formula, space group, system, functional, remark, result
AgZnInTe3, Cm, positive charge carriers (holes), r²SCAN + spin-orbit coupling, "The undoped crystal's own electrons and holes change the coefficient by 10 μV/K or more up to 10¹⁸ per cm³ at 600 K and up to 10¹⁹ at 900 K, and the second set's often at heavier doping and lower temperature too. Those values hang on the gap, and on giving electrons and holes the same relaxation time. r2SCAN usually makes a gap too narrow. HSE06 gives these bands a gap of 0.87 eV", Seebeck coefficient at 300 K (doping 1e+18 per cm³) 406 μV/K; Seebeck coefficient at 300 K (doping 1e+19 per cm³) 228 μV/K; Seebeck coefficient at 300 K (doping 1e+20 per cm³) 107 μV/K; Seebeck coefficient at 300 K (doping 1e+21 per cm³) 26 μV/K
Pb3Zr2TiO9, Cm, electrons in the conduction band, r²SCAN + spin-orbit coupling, -, Seebeck coefficient at 900 K (doping 1e+18 per cm³) -698 μV/K; Seebeck coefficient at 900 K (doping 1e+19 per cm³) -500 μV/K; Seebeck coefficient at 900 K (doping 1e+20 per cm³) -306 μV/K; Seebeck coefficient at 900 K (doping 1e+21 per cm³) -131 μV/K
GdCu2O4, C2/c, at 300 K, r2SCAN meta-GGA, -, cubic forces at classical thermal displacements percent of harmonic 17; four phonon percent of heat carrying phonons scattering 3; tunnelling percent of conductivity 2
Hg2CdSe3, Cc, -, r²SCAN + spin-orbit coupling, "The undoped crystal's own electrons and holes change the coefficient by 10 μV/K or more up to 10¹⁹ per cm³ at 300 K, up to 10²⁰ at 600 K and up to 10²⁰ at 900 K, and the second set's often at heavier doping and lower temperature too. Those values, of which some even have their sign reversed, hang on the gap, and on giving electrons and holes the same relaxation time. r2SCAN can close a real gap", "undoped conductivity over relaxation time (best conducting, 300 K) 0.59 ×10¹⁸ per Ω m s; undoped conductivity over relaxation time (best conducting, 600 K) 1.6 ×10¹⁸ per Ω m s; undoped conductivity over relaxation time (best conducting, 900 K) 2.9 ×10¹⁸ per Ω m s; undoped conductivity over relaxation time (second, 300 K) 0.58 ×10¹⁸ per Ω m s; undoped conductivity over relaxation time (second, 600 K) 1.5 ×10¹⁸ per Ω m s; undoped conductivity over relaxation time (second, 900 K) 2.8 ×10¹⁸ per Ω m s"
KAs4O6Br, P6/mmm, electrons in the conduction band, r²SCAN + spin-orbit coupling, -, "highest power factor over relaxation time (with a coefficient of at least 100 microvolt per K, 300 K) 20 ×10¹⁰ W/(m K² s)"
Ni3Si, Pm-3m, -, r2SCAN meta-GGA, -, electron phonon coupling lambda 0.13; three lowest branches share of lambda 53 %; superconducting temperature 0.00 K; superconducting temperature anisotropic 0.00 K; Sommerfeld coefficient with phonon enhancement 6.2 mJ/(K² mol of formula units); states of both spins at Fermi level 0.59 per eV per atom
SrNi2(PO4)2, P-1, -, r²SCAN+U, -, energy above hull 0.0 meV/atom; density 4.37 g/cm³
CaZrTeO6, P-31c, positive charge carriers (holes), r²SCAN + spin-orbit coupling, "The holes are so heavy that they may hop rather than move in bands, which the calculation assumes", Seebeck coefficient at 900 K (doping 1e+18 per cm³) 883 μV/K; Seebeck coefficient at 900 K (doping 1e+19 per cm³) 685 μV/K; Seebeck coefficient at 900 K (doping 1e+20 per cm³) 486 μV/K; Seebeck coefficient at 900 K (doping 1e+21 per cm³) 287 μV/K
Cd2GeSiAs4, I-4, -, r²SCAN+rVV10 and r²SCAN, -, elastic constant (C11) 101 GPa; elastic constant (C12) 50.8 GPa; elastic constant (C13) 54.7 GPa; elastic constant (C33) 86.5 GPa; elastic constant (C44) 44.5 GPa; elastic constant (C66) 41.5 GPa
HfZr2Pd4Sb4, I-42m, positive charge carriers (holes), HSE06 + spin-orbit coupling, -, Seebeck coefficient at 900 K (doping 1e+18 per cm³) 248 μV/K; Seebeck coefficient at 900 K (doping 1e+19 per cm³) 507 μV/K; Seebeck coefficient at 900 K (doping 1e+20 per cm³) 326 μV/K; Seebeck coefficient at 900 K (doping 1e+21 per cm³) 144 μV/K
CoGaAlO4, P4_122, at 300 K, r²SCAN+U, -, lattice thermal conductivity 20 W/(m K); isotopically pure lattice thermal conductivity 20 W/(m K); lattice thermal conductivity in 100 nm grains 8.2 W/(m K); lattice thermal diffusivity 6.6 mm²/s; isochoric heat capacity 2.99 MJ/(m³ K); heat capacity weighted anharmonic linewidth percent of frequency 1.2
HfTiN2, I41/amd, -, r2SCAN meta-GGA, -, mean on site force constant (Hf) 279 N/m; mean on site force constant (Ti) 140 N/m; mean on site force constant (N) 221 N/m